DFT results

Crystal & Space group & System & Functional & Remark & Transition level above the valence band top at a hydrostatic volume change of -1.5% (0/-1) [eV] & Transition level above the valence band top at a hydrostatic volume change of +1.5% (0/-1) [eV] & Transition level above the valence band top at -2% biaxial strain in the (001) plane (0/-1) [eV] & Transition level above the valence band top at +2% biaxial strain in the (001) plane (0/-1) [eV] & Transition level above the valence band top at -1% strain under uniaxial stress along [100] in the most favourable orientation (0/-1) [eV] & Transition level above the valence band top at +1% strain under uniaxial stress along [100] in the most favourable orientation (0/-1) [eV] \\
\hline
4H-SiC & P63mc & Si on C's site next to vanadium (V, which isn't a vacancy) on Si's site, in its lowest form at each charge & hybrid DFT (HSE06) & not checked against measurements & 2.271 & 2.196 & 2.202 & 2.074 & 2.178 & 2.185 \\
alpha-Al$_{2}$O$_{3}$ & - & substitutional Sc impurity at the Al site (Sc$_{Al}$), most stable geometry for each charge state & hybrid DFT (HSE06) & the supercell may bias an open shell's anisotropy; not checked against measurements & 7.734 & 7.596 & 7.771 & 7.258 & 7.675 & 7.593 \\